First-principles data

| formula | space group | system | method | remark | substitutional energy [eV] |
|---|---|---|---|---|---|
| ZrTiPd | No. 107 | Hf$_{Ti}$ center, 1 in every 9 substituted | PET-OMat-S (machine-learned potential) | - | -0.09 |
| TiCoNiZn | No. 119 | Mn$_{Co}$ center, 1 in every 8 substituted | PBEsol | - | 0.84 |
| BaS$_2$ | No. 15 | Te$_{S}$ center, 1 in every 16 substituted | r2SCAN | - | 0.75 |
| WMn$_4$Ru | No. 216 | Ti$_{W}$ center, 1 in every 4 substituted | r2SCAN | - | -0.50 |
| BaPt4Si4 | I4/m | Sr substituting for Ba, 1 in 4 | PBEsol | - | 0.04 |
| Mg$_4$Zn$_3$ | No. 148 | Ag$_{Mg}$ center (next to 8 Mg and 6 Zn), 1 in every 16 substituted | r2SCAN | - | -0.57 |
| La$_3$PdCu$_3$ | No. 5 | Ba$_{La}$ center (12-fold site), 1 in every 15 substituted | SOGGA11 | doubtful: it includes the strain energy of another functional's geometry | 0.14 |
| MgZr4N5 | I4/m | C substituting for N (next to 2 Mg and 4 Zr), 1 in 15 | PBEsol | - | 2.53 |
| Zr$_2$WTi$_2$C$_5$ | No. 166 | B$_{C}$ center (next to 6 Ti), 1 in every 20 substituted | PBEsol | - | 0.92 |
| Sr$_2$Hf$_3$S$_8$ | No. 12 | Se$_{S}$ center (site 2 of 3), 1 in every 16 substituted | rev-vdW-DF2 | doubtful: it includes the strain energy of another functional's geometry | 0.59 |
| FeB-type ZrGe | - | As$_{Ge}$ center, 1 in every 16 substituted | LDA | doubtful: it includes the strain energy of another functional's geometry | -0.16 |
| Sc6OsTe2 | P-62m | P substituting for Te, 1 in 6 | PET-OMat-S (machine-learned potential) | - | -0.45 |
| HgIn$_4$P$_4$S | No. 160 | As$_{S}$ center, 1 in every 4 substituted | PET-OMat-S (machine-learned potential) | - | 1.19 |
| Sc$_3$Rh$_4$Ga | No. 166 | Al$_{Ga}$ center, 1 in every 4 substituted | r2SCAN | - | -0.49 |
| Y$_2$NbIr$_4$Si$_3$ | No. 115 | Ga$_{Si}$ center (5-fold site), 1 in every 12 substituted | PET-OMAD-S (machine-learned potential) | - | 1.24 |
| beta-Y2Si2O7 | C2/m | Ag substituting for Y, 1 in 6 | r2SCAN-L | doubtful: it includes the strain energy of another functional's geometry | 10.92 |